formula; symmetry; functional; result
AgIr2Sn2; P-3m1, No. 164; r²SCAN+SOC; DOS within ~0.2 eV of E_F 0.494 states/eV per atom
Co3Ni; Pm-3m, No. 221; DFT (PBEsol); "DOS within ~0.2 eV of E_F 1.088 states/eV per atom; average Fermi velocity 2.905 10⁵ m/s; spin polarization around the Fermi energy -72.20 %; maximum spin magnetic moment on a single atom 1.648 μB"